Simulation summary

Task: estimate the DFT (r2SCAN) result for Zr4InSiC2 (#187).
Answer: density of states within about 0.2 eV of the Fermi level 0.359 states/eV per atom

Q: What does r2SCAN+SOC give for the (110) surface of Nb5Mo (P4/mmm) (6.9 Å film)?
A: The density of states within about 0.2 eV of the Fermi level is 1.045 states/eV per atom.

Q: What does DFT (PBEsol) give for CaIrSn (#129)?
A: The density of states within about 0.2 eV of the Fermi level is 0.486 states/eV per atom, the shear modulus (Hill average) is 36.58 GPa, the Young's modulus (Hill average) is 93.88 GPa, the elastic constant C11 is 147.2 GPa, the elastic constant C12 is 51.13 GPa and the elastic constant C13 is 38.81 GPa.

Q: What does vdW-DF-C09 give for the (110) surface of RuCuAl2 (Fm-3m) (8.4 Å film)?
A: The density of states within about 0.2 eV of the Fermi level is 0.409 states/eV per atom.

Q: What does DFT (r2SCAN) give for the (100) face of Fe4CoPt3 (#139) (film thickness 3.8 Å)?
A: The density of states within about 0.2 eV of the Fermi level is 0.897 states/eV per atom and the largest spin moment on one atom is 3.429 μB.

Q: What does HSE12s give for the (10-10) face of MgScGa (#194) (film thickness 12.3 Å) (remark: doubtful)?
A: The density of states within about 0.2 eV of the Fermi level is 0.712 states/eV per atom.

Task: estimate the N12 result for the (110) face of Y3AgCu2 (#123) (film thickness 9.8 Å).
Answer: density of states within about 0.2 eV of the Fermi level 0.850 states/eV per atom

Task: estimate the DFT-LDA result for a (110) film of Co2Pt (about 7 Å thick ({100} on the underlying cubic axes), with Rh for the outermost Co).
Answer: density of states within about 0.2 eV of the Fermi level 1.520 states/eV per atom, spin polarisation near the Fermi level -13.95 % and largest spin moment on one atom 1.815 μB